{"formula": "In2TeO6 (indium tellurate)", "sg": "P321, trigonal", "xc": "r2SCAN", "mass density [g/cm³]": 6.76, "energy above the convex hull of competing phases [meV/atom]": -96, "E_coh per atom [eV/atom]": 4.26}
{"formula": "SrLaMgTaO6", "sg": "Pc, monoclinic", "xc": "r2SCAN", "compression modulus [GPa]": 149}